DFT results

r²SCAN+SOC predicts that the InRhRuTi(110) surface (F-43m) (6.6 Å thick film) (remark: doubtful: it includes the strain energy of another functional's geometry) has a surface energy of 2.0 J/m2.
HSE06 gives the (110) surface of TiV2Ir (F-43m) (8.5 Å film) a theoretical E_gap of 0.0 eV.
PBEsol predicts that Ag_Al in delafossite AlCuO2 (R-3m) (site fraction 1/16) has a net μ_spin per cell of 2 μB and a largest local magnetic moment (spin contribution) of 0.560 μB.
WC predicts that Sn2Cu2AgNi3 (Pm) has an electronic density of states near the Fermi level (within about 0.4 eV) of 0.529 states/eV per atom.